Formula; System; Theory; Remark; Harmonic vibrational frequency (intensity-weighted average) [cm⁻¹]
amorphous SiO₂ slab bearing 4.1 OH per square nanometer of surface; "band of the bend of OH bonded to Si (the lower in wavenumber of 2 such; 4 modes per cell) at the reacting site before the step O-H* + SiMe3Cl → O-SiMe3* + HCl, simulation cell of 1.5 nm²"; rev-vdW-DF2; "such values missed their lab check in r2SCAN+rVV10; one small patch, and a learned potential made the glass"; 857